## tetragonal Ti3NbRu4 (space group P4/mmm)
GAM results
density of states within about 0.2 eV of the Fermi level: 0.441 states/eV per atom